Calculated properties

## aqueous conversion of [Ce(C9H6NO)(H2O)6]²⁺ (square antiprismatic, doublet, ligand bound by 1 phenolic O and 1 ring N) to [Ce(C9H6NO)(H2O)7]²⁺ (dodecahedral, doublet, ligand bound by 1 phenolic O), balanced by liquid water; ligand, in any protonation state: 8-hydroxyquinolinate
r2SCAN-D4/SMD//B3LYP-D4 with no outer waters results
remark: not checked against measurements; Ce's f orbital was held fixed, which can move it by several kJ/mol
ΔG°(25 °C): 14.2 kJ mol⁻¹

## bare Ir(111) substrate, ordered monolayer of the alkyne C20H38 (R-C≡CH → RCC* + ½ H2, R = octadecyl), 5.24 molecules/nm², 1 per cell
optB88-vdW on rev-vdW-DF2 geometries results
remark: not checked against measurements; noisy by about 0.05 eV
bare-surface work function Φ_0: 5.77 eV

## MgZn3Se4 (space group P-43m), Sn on Zn's site, an ordered alloy, with the pure elements as reservoirs
DFT-HSE06 results
remark: not checked against measurements
energy of defect formation with the Fermi level at the gap centre: 2.09 eV
energetically most favorable charge state, Fermi level halfway between VBM and CBM: 1 e
defect formation energy at the valence band maximum (q = +2): -0.51 eV
defect formation energy at the valence band maximum (q = +1): 0.77 eV
defect formation energy at the valence band maximum (q = 0): 2.36 eV

## InGaZnO₄ (amorphous, 6.9 surface OH per nm²), surface O atom (bonded to Zn and 2 Ga, and to Ta of the adsorbate; 0.6 Å below the adsorbate-free surface's top heavy atom) beside the adsorbed product of the step O-H* + O-Ta(NtBu)(NEt2)2* → (O)2Ta(NtBu)(NEt2)* + HNEt2 (earlier: Ta(NtBu)(NEt2)3 binds at O-H and loses NEt2 as HNEt2), surface coverage 0.86 nm⁻²
r2SCAN ΔSCF on r2SCAN+rVV10 geometries results
remark: its lab check passed, but had no case like this; one small patch, and a learned potential made the glass; the surface is metastable, as it has a lower form; the product may have lower forms
O 1s binding energy (referenced to the vacuum level of the adsorbate-free surface, calibrated to one measured line): 535.01 eV
ΔE_B(O 1s) relative to the substrate line: 0.46 eV
O 1s core-level shift excluding final-state screening, relative to the same line of the substrate: 0.08 eV
final-state component of the O 1s CLS (referenced to the substrate line): 0.38 eV

## bixbyite diindium trioxide (space group Ia3̄), Li_In center, C2-symmetry In site, charge +1, N↑ − N↓ = 1, free carriers not scattering phonons, 1e20 cm⁻³ defects
PBEsol (partly with r2SCAN force constants) + T-matrix and Boltzmann transport results
remark: the same calculation in r2SCAN missed its lab check on dopants that give free carriers; the defect's scattering is probably a little low; leaves out scattering by the defect's spin or reorientation
lattice thermal conductivity κ_L at 200 K: 12.9 W/m-K
lattice thermal conductivity κ_L at 400 K: 7.07 W/m-K
lattice thermal conductivity κ_L at 600 K: 5.11 W/m-K

## the reaction C2H4* → CH2CH* + H* on Si-terminated HfSi(210) (axes b < c < a)
rev-vdW-DF2 results
remark: this method missed its lab check
barrier height from the adsorbed reactant to the transition state: 0.74 eV
TS energy vs. gas-phase reactant: -0.09 eV

## polar o-HfO₂ with 6.25% of the cations replaced by Y and 1.56% of the O sites left vacant as compensation, -2% biaxially strained (001) film, disorder represented by a single Hf₃₀Y₂O₆₃ SQS, concerted polarization flip via Pbcm as the oxygens pass between cations from one side of their plane to the other
HSE06 on r2SCAN+rVV10 geometries results
calculated band gap E_g (at the transition state): 4.6 eV

## gas-phase dissociation W(CO)5(SMe2) → W(CO)5 + Me2S
PBE0-D3(BJ)//ωB97X-D3(BJ) results
remark: not checked against measurements
0 K bond dissociation energy: 1.66 eV

## the reaction Mo((CH3)3CNH)((CH3)3CN)N* + H* → Mo((CH3)3CN)N* + (CH3)3CNH2* on Mo/N-terminated β-Mo2N(001)
harmonic transition-state theory on optB88-vdW//rev-vdW-DF2 results
remark: the same calculation in rev-vdW-DF2 missed its lab check on barriers; the barrier may be far too high, as the path may not begin at the reactant's lowest pose; only an estimate, as no saddle converged
base-10 logarithm of the per-site forward rate constant in s⁻¹ at 200 °C and unit coverages: -5.6
base-10 logarithm of the per-site forward rate constant in s⁻¹ at 300 °C and unit coverages: -2.1
base-10 logarithm of the per-site forward rate constant in s⁻¹ at 400 °C and unit coverages: 0.4

## HfO2 (space group Pca21), N on O's site next to N on O's site, charge +3, spin 1/2, on the O site with 3 Hf at a mean 2.10 Å and the O site with 4 Hf at a mean 2.18 Å, about C1 symmetry, nucleus: O with 3 Hf at 2.02 to 2.10 Å, 2.87 Å from the atom with the most spin
DFT-HSE06 results
remark: the electron may be partly the host's own; the sign means little, as η is near 1
e²qQ/h for ¹⁷O: 1.03 MHz
electric field gradient asymmetry parameter: 0.93

## amorphous InZnO_x (In/Zn = 1/2), In atom (bonded to 5 O; to 6 O without the defect; 2.55 Å from the defect) at an O vacancy (charge +2; the missing O was bonded to 3 In and 1 Zn; nearest metals In at 2.2 Å, Zn at 2.2 Å, In at 2.5 Å, In at 2.5 Å and Zn at 3.2 Å)
DFT-r2SCAN results
remark: not checked against measurements; a learned potential made the glass; includes a lasting rearrangement of the glass; without the cell's charged background, about 0.2 eV higher per unit of positive charge; with the core hole its sign may differ
initial-state chemical shift of the In 1s binding energy from its mean in the defect-free film: -0.05 eV
initial-state In 1s core-level binding energy shift relative to the same atom in the defect-free structure: 0.14 eV

## MoN (molybdenum mononitride) (space group Pnma), interstitial vanadium diffusion, setting with b shortest and a longest
optB86b-vdW on r2SCAN geometries results
remark: not checked against measurements; the perfect host can distort, which makes this less sure
E_m along [010]: 2.93 eV
in-plane migration barrier, (001) plane: 3.13 eV
activation energy for migration in three dimensions: 3.34 eV
solution energy at the highest saddle point, relative to bulk V: 7.58 eV

## Si₀.₅Ge₀.₅(100)-(2×1), with one F on each dimer atom, etch step (*Ge)GeF3 + H(g) → *Ge• + GeHF3(g) (H• breaking the last Ge-Ge back bond; once the site has reacted with 2 F2), cell area 1.22 nm²
HSE06-D3(BJ)//r2SCAN+rVV10 with a ωB97M-V cluster correction results
remark: r2SCAN+rVV10 missed its lab check on barriers; its electronic state is in doubt; no saddle was found; one random arrangement of the alloy; semilocal DFT tends to lower or remove radicals' barriers
max_(i<j) (E_j − E_i) along the reaction path, including desorption: 0.64 eV

## amorphous InZnO_x (In/Zn = 2/1), O atom (bonded to 4 In; 2.56 Å from the defect) at interstitial H (charge -1; as H on metal; nearest metals In at 1.8 Å, In at 1.9 Å, Zn at 2.9 Å, In at 3.0 Å and In at 3.2 Å)
HSE06 on r2SCAN geometries results
remark: such values missed their lab check; a learned potential made the glass; usually not the lowest form at this charge
C_Q (e²qQ/h) of ¹⁷O: -2.79 MHz

## Zn4 cluster on defective freestanding 1L-MoS₂, with 1 of every 16 top-face S atoms missing, lowest-energy structure found, unreacted with the surface
HSE06+D3(BJ)//r2SCAN+rVV10 results
remark: the same calculation in r2SCAN+rVV10 missed its lab check
binding energy per atom relative to free atoms (positive = bound): 1.04 eV

## amorphous InZnO_x (In/Zn = 5/1), O atom (bonded to 3 In and 1 Zn; 2.65 Å from the defect) at an O vacancy (charge +2; the missing O was bonded to 3 In and 1 Zn; nearest metals In at 2.2 Å, In at 2.3 Å, Zn at 2.7 Å, In at 2.7 Å and In at 3.4 Å)
LAK on r2SCAN geometries results
remark: such values missed their lab check; a learned potential made the glass
C_Q (e²qQ/h) of ¹⁷O: 1.93 MHz

## initially bare Cu(100), after adsorbing 11.8 S per nm², 1.01 nm² cell
r2SCAN+rVV10 results
remark: a rebuilt layer, which a real surface needn't reach
pre-modification mean Bader charge, lifted surface Cu bonded to 2 added S: -0.02 e
mean Bader charge after the modification, lifted surface Cu bonded to 2 S of the added atoms: 0.38 e
mean interatomic distance r(Cu–Cu) in the intact back bonds before the surface is modified, for a lifted surface Cu that goes on to bind 2 added S: 2.518 Å
⟨d_Cu–Cu⟩ of intact back bonds on the modified surface (lifted surface Cu bearing 2 added S): 2.624 Å

## Mo₃Al (space group Pm3̄n), vacancy-mediated zirconium diffusion, on the Mo sublattice, in a pair with one Mo vacancy
PBEsol on r2SCAN geometries results
remark: not checked against measurements; an upper bound; activation energies built on it missed their lab check
activation energy for migration in three dimensions: 3.96 eV
E_saddle,max (solute hops) − E_min (solute–vacancy pair): 3.23 eV

## monoclinic (P21/c) Hf0.5Zr0.5O2 with Ba on 6.25% of the cation sites and compensating vacancies on 3.12% of the O sites, clamped to the polar phase's (001) plane at 0% biaxial strain, in its own lowest orientation, one quasi-random Hf15Zr15Ba2O62 cell
DFT-PBEsol results
remark: not checked against measurements
energy above the polar Pca2_1 film: -24.0 meV per formula unit

## amorphous In-Ga-Zn-O (In:Ga:Zn = 2:3:1), In atom (bonded to 5 O; 2.85 Å from the defect) at an O vacancy holding one H (charge -1; as H on metal; the missing O was bonded to 2 In, 1 Ga and 1 Zn; nearest metals In at 1.7 Å, Zn at 2.2 Å, Ga at 2.3 Å, In at 3.1 Å and Ga at 3.4 Å)
HSE06 on r2SCAN geometries results
remark: such values missed their lab check, which had only other elements; a learned potential made the glass; it may ionize in a larger cell; metals trap two of the electrons, and in HSE06 such forms are almost never as stable as charge +1
C_Q(¹¹⁵In): -229 MHz

## BHCl₂ adsorbed on the Rh (100) facet
detailed balance with unit sticking on RPBE//rev-vdW-DF2 results
remark: the same calculation in rev-vdW-DF2 missed its lab check on binding energies
log10 k_des (s⁻¹) at 200 °C: 6.9
log10 k_des (s⁻¹) at 300 °C: 8.6
log10 k_des (s⁻¹) at 400 °C: 9.7

## amorphous GaZnO_x (Ga/Zn = 1/2), Zn atom (bonded to 4 O; 3.50 Å from the defect) at an O vacancy (charge +2; the missing O was bonded to 1 Ga and 3 Zn; nearest metals Zn at 2.1 Å, Ga at 2.3 Å, Zn at 2.5 Å, Zn at 2.7 Å and Zn at 2.9 Å)
DFT-r2SCAN results
remark: such values missed their lab check; a learned potential made the glass; includes a lasting rearrangement of the glass
⁶⁷Zn quadrupolar coupling constant C_Q: 16.6 MHz
quadrupolar asymmetry parameter η_Q: 0.83

## corundum (aluminum(III) oxide), vanadium substitutional on aluminum, +2 charge state, 1 × 10²⁰ defects per cm³, excluding scattering by free carriers, isotropic average
PBEsol (partly with r2SCAN force constants) + T-matrix and Boltzmann transport results
remark: the same calculation in r2SCAN missed its lab check on dopants that give free carriers; the defect's scattering is probably a little low
relative lowering of the 300 K lattice thermal conductivity: 18 %
additional thermal resistivity at 300 K: 6.0 m K/kW

## amorphous InGaO_x (In/Ga = 1/5), Ga atom (bonded to 4 O; to 5 O without the defect; 1.95 Å from the defect) at an O vacancy (charge 0; the missing O was bonded to 4 Ga; nearest metals Ga at 1.5 Å, Ga at 2.0 Å, Ga at 2.3 Å, Ga at 2.4 Å and Ga at 3.3 Å)
HSE06 on r2SCAN geometries results
remark: such values missed their lab check; a learned potential made the glass
⁷¹Ga quadrupolar coupling constant C_Q: 14.2 MHz

## (0001) face of β-Si₃N₄ bearing 6.0 NH₂ and 6.0 NH per 100 Å², reaction N-Ta(NMe2)4* + N2H4 → N-Ta(NMe2)3(NHNH2)* + HNMe2 (co-reactant's ligand exchange; following N-H* + Ta(NMe2)5 → N-Ta(NMe2)4* + HNMe2; the grafted Ta is bonded to one NH of the surface), simulation cell of area 1.50 nm²
r2SCAN+rVV10 results
TS bond length of the new H-N bond: 1.30 Å
TS bond length of the new Ta-N bond: 2.30 Å
TS bond length of the scissile N-H bond: 1.29 Å
TS bond length of the scissile Ta-N bond: 2.30 Å
transition-state ν_imag (lower bound): 1186 cm-1

## beta-gallium sesquioxide, V_Ga-S_O associate, charge 0, spin 1/2, on the Ga site with 4 O at a mean 1.84 Å and the O site with 3 Ga at a mean 1.87 Å, about C1 symmetry, nucleus: S with 1 O at 1.60 Å and 1 Ga at 2.30 Å, part of the defect and with the most spin
DFT-HSE06 results
remark: a lower, rearranged state exists; the isotropic part lacks core polarization
sulfur-33 hyperfine interaction principal value closest to zero: 54.2 MHz
intermediate-magnitude principal value of the ³³S hyperfine tensor: 60.5 MHz
largest-magnitude principal value of the ³³S hyperfine tensor: 245 MHz

## zinc-blende CdTe (space group F-43m), In on Cd's site next to a vacancy of Cd, charge -1, atom: In with 4 Te at 2.77 to 2.85 Å, part of the defect
DFT-r2SCAN results
ground-state partial charge on indium from Bader analysis: 0.81 e

## Ru₆₀Mo₁₅N₂₅ with an amorphous structure, amorphized by a melt-quench cycle
DFT-PBEsol results
remark: a learned potential made the glass
minimum Mo–Mo interatomic distance: 2.65 Å
separation of the closest Mo–N pair: 1.93 Å
separation of the closest Mo–Ru pair: 2.43 Å
minimum N–N interatomic distance: 2.44 Å
separation of the closest N–Ru pair: 1.89 Å
minimum Ru–Ru interatomic distance: 2.42 Å

## near-interface Si dangling bond with three Si back-bonds at HfO₂/Si(001), 0.7 Å into the Si from interface 2, the lower (001) face of Si against HfO2, total charge 0, reaction: Si• + HF → Si-F + H
RPBE results
remark: one path at one site in one model; the released atom ends up bonded, not free; more than one step, with one saddle converged; a carrier stays in the bands, so the reacting atoms have another charge; not checked against measurements
reverse reaction barrier: 0.95 eV

## wurtzite zinc monoxide (space group P6₃mc), V_O-Cu_Zn associate, charge 0, spin 1/2, about Cs symmetry, nucleus: Zn with 4 O at 1.96 to 2.00 Å, 3.19 Å from the atom with the most spin
r2SCAN on HSE06 geometries results
remark: this charge is never the stable one; the isotropic part lacks core polarization
⁶⁷Zn isotropic hyperfine interaction A_iso: -3.85 MHz
⁶⁷Zn anisotropic hyperfine constant b (A∥ = a + 2b): -0.53 MHz

## the aqueous oxidation of the Si-Ge bond of SiH(OH)2-GeH3 (a cluster model of SiGe) by H2SO5, 3 further explicit waters, etchant at 1 mol/L, its parts already together, multistep oxidation
ωB97M-V/SMD//B3LYP-D4 results
remark: this method missed its lab check
relative electronic energy of the product complex (separated reactants set to zero): -534.8 kJ mol⁻¹

## (V_O + S) complex near the SiO₂/4H-SiC interface, polar faces, 0.7 Å deep in amorphous SiO₂ measured from interface 2, SiO₂ on the (0001̄) C face of 4H-SiC
DFT-r2SCAN results
remark: one site in one model; shallow levels aren't counted
stable charge state across the 4H-SiC band gap: 0.00 e